First-principles data

CaPt6B2 [#191], at 1.5 GPa / r2SCAN / V/N: 16.2 Å3/atom
Ni3AgCuGa3 [#25], -0.75% isotropic strain within the (100) plane / PBEsol / V/N: 12.8 Å3/atom
Kr [P63/mmc], -1% uniaxial strain along [1-100] / HSE06+D3 / V/N: 55.5 Å3/atom
Ni3In2Se2 [#166], under uniaxial strain of +0.5% in the [1-100] direction / PET-OMAD-S (machine-learned potential) / V/N: 16.6 Å3/atom